Formula  Space group  Case  Method  Remark  VBM depth below vacuum [eV]
Bi2Se2Te  Immm  (100) facet, 10.6 Å film  HISS+SOC  -  5.45
ordered In0.5Ga0.5S0.25Se0.75  Pm  2D slab, 1 layer  mTASK  doubtful  6.26
CuPbF6  R-3  (11-20) surface, 10.8 Å film  DFT (r2SCAN)  -  8.30
ordered Hf0.5Ti0.5PtSe4  C2  2D slab, 1 layer  r2SCAN+D3(BJ)  doubtful: the result may have an error that comes from the set-up or the analysis  5.71
ordered Cs0.5K0.5C  Pnma  (010) facet, 11.7 Å film  HISS  -  4.51
MgSi2O5  Cmcm  (001) facet, 14.4 Å film  MS0  -  7.48
Si2Te2I  P-1  2D slab, 4 layers  DFT (LDA)  -  5.05
InCaBr3  -  (010) surface slab, about 14 Å thick  TASK  -  5.96
ordered CdSe0.8Te0.2  I-4  (100) facet, 19.5 Å film  HSE03  -  5.91
Bi2Co2TaSc  Pmn21  (100) facet, 6.4 Å film  hybrid DFT (HSE06)  -  4.24
Ga2AlP3  Cc  (010) surface, 11.6 Å film  hybrid DFT (HSE06)  -  5.92
CdTlSb  Pnma  (010) facet, 7.4 Å film  rMS-RPBEl  -  4.00
Tl2HfSe3  P21/m  (010) surface, 5.9 Å film  DFT-PBEsol  -  5.33
Sn2Pt3SeS9  Cm  2D slab, 1 layer  r2SCAN+D3(BJ)  doubtful  6.07
Ni3MgF8  R-3m  2D slab, 2 layers  rev-vdW-DF2  -  7.42
AgBSe2  -  gallium-for-boron substitution in a sheet, 1 in 8  r2SCAN+D3(BJ)  doubtful  5.73
Cs2LiSb  Cmcm  (010) surface, 21.8 Å film  HISS  -  2.74
Cd2MgCl6  -  2D slab  r2SCAN+D4  -  8.35
Bi2Ti2Sr2OF2  I4/mmm  (100) facet, 4.1 Å film  r2SCAN+SOC  -  3.36
Au2Rb4O  C2/m  (010) facet, 10.8 Å film  vdW-DF-cx  -  2.53
In3Al2AsSb4  I-4m2  (100) surface, 6.7 Å film  hybrid DFT (HSE06)  -  4.93
CaHI  -  sheet  DFT (r2SCAN)  -  6.82
GaAl2B3N6  P31m  (10-10) facet, 12.8 Å film  DFT (r2SCAN)  -  5.13
ordered Hf0.5Zr0.5S2  C2/c  2D slab, 1 layer  rVV10  -  6.56
InCdTlBr6  -  (11-20) surface slab, about 10 Å thick, with Cl for the outermost Br  HISS+SOC  -  8.10
ordered Cd0.5Zn0.5S  I-42d  (110) facet, 6.0 Å film  DFT-PBEsol  -  5.95
SiSbSe3  -  neutral selenium monovacancy in a sheet, 30-atom cell  DFT-PBEsol  -  5.17
ordered In0.25Al0.75P0.75Sb0.25  R3m  (11-20) facet, 4.1 Å film  DFT (LDA)  -  5.82
Al2FeLiO6  C2/m  (010) facet, 12.6 Å film  DFT-PBEsol  not the ground state  6.23
VTe2H  R3m  sheet, 3 layers  r2SCAN+D3(BJ)  -  5.06
Be2RaP2  I4/mmm  (100) facet, 7.5 Å film  r2SCAN+D3(BJ)-ATM  -  4.14
NaSO4  P-1  (001) surface, 5.8 Å film  DFT (r2SCAN)  -  7.62